{"compound": "CsInSiO4", "space_group": "Imm2", "method": "DFT-r2SCAN", "hole effective mass along the a axis [m0]": 2.6, "hole effective mass along c [m0]": 3.5, "m*_h,b [m0]": 30}
{"compound": "Cs5KF6", "space_group": "C2/m", "method": "DFT-r2SCAN", "hole mass 2° off [10−1] [m0]": 1.6, "m*_h,b [m0]": 6.8, "hole mass 2° off [101] [m0]": 6.9}
{"compound": "Dy2Te4O11", "space_group": "C2/c", "method": "DFT-r2SCAN", "m_h* (6° from c) [m0]": 1.1, "m*_h,b [m0]": 4.8, "effective mass of holes at 6° to the bc-plane normal [m0]": 6.0}
{"compound": "Rb2SrThSe4", "space_group": "P2/m", "method": "r2SCAN+rVV10", "m*_h,b [m0]": 0.67, "effective mass of holes at 11° to the bc-plane normal [m0]": 1.1, "m_h* (11° from c) [m0]": 2.9}
{"compound": "Sr5CaSb4", "space_group": "C2/m", "method": "r2SCAN+rVV10", "hole effective mass along c [m0]": 0.12, "m*_h,b [m0]": 0.87}
{"compound": "NaGd(SO4)2", "space_group": "P21/m", "method": "DFT-r2SCAN", "hole effective mass at 2° from the a axis [m0]": 2.1, "m_h at 2° to the (001) plane normal [m0]": 24}
{"compound": "PaO(OH)Se", "space_group": "P21/m", "method": "DFT-r2SCAN", "hole effective mass along the a axis [m0]": 0.33, "m*_h,b [m0]": 0.44, "out-of-plane hole effective mass (⊥ ab) [m0]": 1.1}
{"compound": "Ca2InGaSe5", "space_group": "Cmc21", "method": "r2SCAN+rVV10", "hole effective mass along c [m0]": 0.65, "hole effective mass along the a axis [m0]": 2.1, "m*_h,b [m0]": 4.2}
{"compound": "C10H9NO6Zn", "space_group": "P-1", "method": "r2SCAN+rVV10", "hole mass 2° off [1−11] [m0]": 9.0, "hole mass 14° off [111] [m0]": 27}
{"compound": "dietzeite (Ca2CrO4(IO3)2·H2O)", "method": "DFT-r2SCAN", "hole effective mass along the a axis [m0]": 15, "m*_h,b [m0]": 28}
{"compound": "LiGaBr3", "space_group": "P21/m", "method": "r2SCAN+rVV10", "m_h* (11° from c) [m0]": 1.7, "m*_h,b [m0]": 7.2, "effective mass of holes at 11° to the bc-plane normal [m0]": 7.6}
{"compound": "WMo2Se6", "space_group": "P-6m2", "method": "r2SCAN+rVV10", "in-plane (ab) hole effective mass [m0]": 0.90, "hole effective mass along c [m0]": 7.0}
{"compound": "BiTaO4", "space_group": "Pnna", "method": "DFT-r2SCAN", "hole effective mass along the a axis [m0]": 1.7, "hole effective mass along c [m0]": 3.7, "m*_h,b [m0]": 7.6}
{"compound": "ScOF", "space_group": "P21/c", "method": "DFT-r2SCAN", "out-of-plane hole effective mass (⊥ ab) [m0]": 1.3, "m*_h,b [m0]": 5.6, "hole effective mass along the a axis [m0]": 27}
{"compound": "Ca2ZrSe4", "space_group": "Pbam", "method": "r2SCAN+rVV10", "m*_h,b [m0]": 0.65, "hole effective mass along c [m0]": 0.68, "hole effective mass along the a axis [m0]": 1.4}
{"compound": "Sr2AcPaP4", "space_group": "P2/m", "method": "r2SCAN+rVV10", "m_h at 18° to the (001) plane normal [m0]": 0.29, "m*_h,b [m0]": 0.75, "hole effective mass at 18° from the a axis [m0]": 0.96}
{"compound": "Sr3CoNbO7", "space_group": "Aea2", "method": "r2SCAN+U", "hole effective mass along the a axis [m0]": 0.63, "m*_h,b [m0]": 0.64}
{"compound": "NaLiCdTe2", "space_group": "P3m1", "method": "r2SCAN+rVV10", "in-plane (ab) hole effective mass [m0]": 1.0, "hole effective mass along c [m0]": 2.1}
{"compound": "RbCaCdBr5", "space_group": "C2/c", "method": "r2SCAN+rVV10", "hole mass 9° off [101] [m0]": 1.6, "m*_h,b [m0]": 5.0, "hole mass 15° off [10−1] [m0]": 8.8}
{"compound": "PdRuF6", "space_group": "R-3", "method": "DFT-r2SCAN", "in-plane (ab) hole effective mass [m0]": 3.4, "hole effective mass along c [m0]": 2.5}
{"compound": "CaBi2O3(TeO3)", "space_group": "R3", "method": "DFT-r2SCAN", "in-plane (ab) hole effective mass [m0]": 0.89, "hole effective mass along c [m0]": 3.2}
{"compound": "Rb3EuF7", "space_group": "Cm", "method": "DFT-r2SCAN", "m_h at 3° to the (001) plane normal [m0]": 11, "m*_h,b [m0]": 30}
{"compound": "Rb4Cu2BiSb", "space_group": "Amm2", "method": "r2SCAN+rVV10", "hole effective mass along c [m0]": 0.77, "hole effective mass along the a axis [m0]": 1.0, "m*_h,b [m0]": 11}
{"compound": "Cs2CoI5", "space_group": "I4mm", "method": "r2SCAN+U+rVV10", "in-plane (ab) hole effective mass [m0]": 0.58, "hole effective mass along c [m0]": 1.0}